First-principles data

Al<sub>3</sub>ZnCa (I-4m2) / r²SCAN / mean Bader charge (Ca): 1.36 e / mean Bader charge (Zn): -0.81 e
AuLa<sub>3</sub>O (Pnma) / r2SCAN+rVV10 / states at the Fermi level per eV per atom of its element (La 5d): 0.74 / states at the Fermi level per eV per atom of its element (La 4f): 0.078 / states at the Fermi level per eV per atom of its element (Au 5d): 0.081 / states at the Fermi level per eV per atom of its element (O 2p): 0.025
ReCe<sub>2</sub>C<sub>2</sub> (Pnma) / r²SCAN / formation energy: -0.39 eV/atom
Zr3PdPt2ZnAl2 (Amm2) / r²SCAN / interband ε2 (3 eV): 13 / interband ε2 (5 eV): 12
VCr<sub>3</sub>Na<sub>4</sub>O<sub>8</sub> (R-3m) / r2SCAN+U shifted to the HSE06 gap / refractive index at long wavelengths: 1.96 / electronic permittivity: 3.84 / refractive index at 589 nm: 2.00 / birefringence at long wavelengths: 0.164 / birefringence at 589 nm: 0.186 / Abbe number: 28
Sb<sub>2</sub>AsSe<sub>2</sub> (C2/m) / r2SCAN+rVV10 / energy above hull: 0.0 meV/atom / cohesive energy: 3.01 eV/atom / density: 5.95 g/cm³ / formation energy with spin-orbit coupling: -0.194 eV/atom
AlCu<sub>3</sub> (I4/mmm) / r²SCAN / interband ε2 (3 eV): 13 / interband ε2 (5 eV): 7.1
PdIrSrGe<sub>2</sub> (P4/nmm) / r²SCAN (remark: metallic, and in good metals electrons carry most of the heat) / bulk over shear modulus: 4.13 / longitudinal sound speed: 4.12 km/s / transverse sound speed: 1.76 km/s / mean sound speed: 1.99 km/s / Debye temperature: 221 K / minimum lattice thermal conductivity: 0.59 W/(m K)
PuCe<sub>3</sub>Tl<sub>4</sub>Se<sub>8</sub> (R-3m) / HSE / calculated band gap: 1.95 eV
C8HF7N2 (P32) / r2SCAN+rVV10 / mean Bader charge (C): 0.71 e / mean Bader charge (H): 0.54 e / mean Bader charge (N): -0.78 e / mean Bader charge (F): -0.66 e
UPdSn (P63/mmc) / r²SCAN / net magnetic moment: 0.00 μB/atom
Au<sub>2</sub>Pd<sub>3</sub>Sc<sub>4</sub> (C2/m) / r²SCAN / states at the Fermi level: 0.54 per eV per atom
SnInCu<sub>2</sub>La (P4/nmm) / r²SCAN / permittivity at 633 nm (ε1): 0.05 / permittivity at 633 nm (ε2): 15
Rh<sub>2</sub>MgY<sub>2</sub> (C2/c) / r²SCAN / mean Bader basin volume (Y): 16.9 Å³ / mean Bader basin volume (Mg): 7.9 Å³ / mean Bader basin volume (Rh): 31.8 Å³
Pt<sub>2</sub>Ag<sub>2</sub>O<sub>7</sub> (Fd-3m) / r²SCAN / field gradient Vzz (Ag): 12.7 ×10²¹ V/m² / field gradient's asymmetry (Ag): 0.00
AlAu<sub>2</sub>AgTe<sub>4</sub> (I-42m) / r2SCAN+rVV10 / bulk modulus: 58 GPa